DFT results

When the (001) surface plane of Er2HfS5 in Pnma, No. 62 is calculated with r2SCAN+rVV10, the surface energy γ is 0.72 J/m².
In the lab, TiO2 (rutile, P42/mnm) shows a mean surface energy of 2.2 J/m² (anhydrous surface). When the (001) surface plane of baddeleyite-type titanium dioxide in P2_1/c, No. 14 is calculated with DFT (r2SCAN), the surface energy γ is 1.11 J/m².
When the (001) surface plane of lead titanate (PbTiO3) in Cmcm, No. 63 is calculated with DFT (r2SCAN), the surface energy γ is 0.77 J/m².
When the (110) surface of LiPd3H4 in Pbam is calculated with DFT (PBEsol), the surface energy γ is 0.87 J/m².
We ran r2SCAN+U on the (112) surface of WO3 in I41md and found that its surface energy γ is 0.48 J/m².
When the (20-1) surface of FeCr2Te4 in C2/m is calculated with DFT (r2SCAN), the surface energy γ is 0.29 J/m².
When the (11-2) surface plane of Bi2MnTiO6 in Pc, No. 7 is calculated with r2SCAN+U, the surface energy γ is 0.89 J/m².
We ran r2SCAN+rVV10 on the (101) surface of Sb2Br5Cl in P1 and found that its surface energy γ is 0.14 J/m².
When the (100) surface of Li2Ti4O9 in P21/m is calculated with DFT (r2SCAN), the surface energy γ is 0.55 J/m².
When the (100) surface plane of LiPdAg6 in Fm-3m, No. 225 is calculated with DFT (r2SCAN), the surface energy γ is 1.02 J/m².
We ran DFT (r2SCAN) on the (100) surface plane of TlCuHfS3 in Pnma, No. 62 and found that its surface energy γ is 0.32 J/m².
We ran DFT (r2SCAN) on the (331) surface plane of IrSi2 in Fm-3m, No. 225 and found that its surface energy γ is 1.39 J/m².
We ran DFT (r2SCAN) on the (10-1) surface plane of ordered Sr2AgHg0.5Cd1.5V3O12 in P1, No. 1 (remark: perhaps lowered by a distortion) and found that its surface energy γ is 0.67 J/m².
When the (100) surface plane of CuGe2 in Fm-3m, No. 225 is calculated with DFT (r2SCAN), the surface energy γ is 0.61 J/m².
We ran r2SCAN+rVV10 on the (-211) surface plane of (C2H6)(CH4)(HCl)2(PBrF2) in P-1, No. 2 (remark: perhaps lowered by a distortion) and found that its surface energy γ is 0.08 J/m².
We ran r2SCAN+rVV10 on the (01-18) surface plane of CaGd2ThAs4 in R-3m, No. 166 and found that its surface energy γ is 0.88 J/m².
When the (110) surface plane of ordered CsRb0.5K0.5HfMoN4 in P2_1, No. 4 is calculated with DFT (r2SCAN), the surface energy γ is 1.17 J/m².
We ran r2SCAN+rVV10 on the (010) surface plane of GeAs2S in Pmn2_1, No. 31 and found that its surface energy γ is 0.24 J/m².
When the (311) surface plane of magnesium scandium sulfide (MgSc2S4) in Fd-3m, No. 227 is calculated with DFT (r2SCAN), the surface energy γ is 0.81 J/m².
When the (12-32) surface plane of nitrosonium hexafluorophosphate ((NO)(PF6)) in R3, No. 146 is calculated with r2SCAN+rVV10 (remark: perhaps lowered by a distortion), the surface energy γ is 0.19 J/m².
We ran DFT (r2SCAN) on the (221) surface plane of Li3Ca4NbSi4 in P-43m, No. 215 and found that its surface energy γ is 0.72 J/m².
We ran DFT (r2SCAN) on the (001) surface of YOF in P4/n and found that its surface energy γ is 0.97 J/m².
When the (211) surface plane of SrSm2Se4 in I-42d, No. 122 is calculated with DFT (r2SCAN), the surface energy γ is 0.66 J/m².
We ran DFT (r2SCAN) on the (20-1) surface plane of Cu7S3Cl4 in Cm, No. 8 and found that its surface energy γ is 0.16 J/m².